compound	symmetry	method	result
AgNbMoAl	P4mm	r²SCAN	theoretical density 7.937 g/cm^3; average nearest-neighbor distance 2.677 Å; lattice parameter along the a axis 3.350 Å; c 6.033 Å; average distance from the Ag site to its 14 nearest neighbors 3.027 Å
YV2Al4	I4/mmm	GGA-PBEsol	single-crystal elastic constant C33 241.9 GPa; single-crystal elastic constant C44 93.01 GPa; Poisson's ratio (Voigt–Reuss–Hill average) 0.209; isotropic aggregate V_P 7.351 km/s; polycrystalline transverse sound velocity 4.459 km/s; Debye temperature from elastic constants 576.7 K